Calculated properties

## HfRuFeGa in F-43m, (110) surface, 8.6 Å film
HSE06 hybrid DFT results
computed band gap E<sub>g</sub>: 0.00 eV

## Th<sub>2</sub>NSbO(100) surface in I-4m2, 6.0 Å film
SCAN+rVV10 results
computed band gap E<sub>g</sub>: 0.00 eV

## Al<sub>2</sub>InTi<sub>3</sub>(110) surface in P4/mmm, 4.0 Å film
r2SCAN meta-GGA results
computed band gap E<sub>g</sub>: 0.00 eV

## BiTi<sub>2</sub>Hf<sub>2</sub>Sb(100) surface in I4mm, 7.9 Å film
HISS results
computed band gap E<sub>g</sub>: 0.00 eV

## CoFeLaB<sub>2</sub>(100) surface in I-4m2, 5.4 Å film
r2SCAN meta-GGA results
computed band gap E<sub>g</sub>: 0.00 eV

## Ti3Rh2Pt2 in C2/m, (001) surface, 6.3 Å film
HSE06 hybrid DFT results
computed band gap E<sub>g</sub>: 0.00 eV

## Ga<sub>2</sub>InZnBa(100) surface in Imm2, 11.3 Å film
HSE06 hybrid DFT results
computed band gap E<sub>g</sub>: 0.00 eV

## TiAgCuMgS<sub>4</sub> in I-4
AM05 results
computed band gap E<sub>g</sub>: 1.01 eV

## RhLaGe(110) surface in I4<sub>1</sub>md, 4.6 Å film
HSE06 hybrid DFT results
computed band gap E<sub>g</sub>: 0.00 eV

## AlGaAu<sub>2</sub>Ba in I-4m2
PBEsol+D3 results
computed band gap E<sub>g</sub>: 0.00 eV

## CdLiRbS<sub>2</sub>(010) surface in C2/m, 4.2 Å film
HISS results
computed band gap E<sub>g</sub>: 3.75 eV

## HfBaF<sub>6</sub> in Cmme
GW (G0W0 from r2SCAN) results
computed band gap E<sub>g</sub>: 11.09 eV